Crystal & Space group & Method & Remark & Mixing energy relative to SiS2 and SiTe2 in the Ibam structure [meV per atom] \\
\hline
Si2TeS3 & Cm & r²SCAN+D3(BJ) & doubtful: the cell and its end members may not have kept one structure & 26.57 \\
Si2Te3S & Cm & optPBE-vdW & doubtful: the cell and its end members may not have kept one structure & 22.89 \\